Calculated properties

r²SCAN with a full core hole run on a-InGaZnO4 obtained at a quenching rate of 3 K ps⁻¹, mean spectrum of 8 random O atoms, non-defective cell, melt-quench realization 4, spectrum broadened by 1 eV, photon energies calibrated using the experimental ZnO peak (remark: such values missed their lab check; a learned potential made the glass) finished: onset of the O K-edge absorption (where the cross-section reaches 0.25 Mb) = 532.20 eV, centroid of the O K-edge absorption (over 528 to 548 eV) = 538.55 eV, peak energy of the O K-edge absorption (the only peak) = 534.3 eV